## O-vacancy defect near the interface of an amorphous SiO2 film on amorphous InGaZnO4, mixed Ga/In coordination (1 Ga, 2 In), 4.2 Å inside a-InGaZnO4 from interface 1
TASK results
remark: one site in one model; a metastable level in HSE06; the glass itself may hold the carrier; not converged with the cell's size; the same calculation in HSE06 missed its lab check
transition level above valence band of amorphous InGaZnO4 (+1/0): 1.49 eV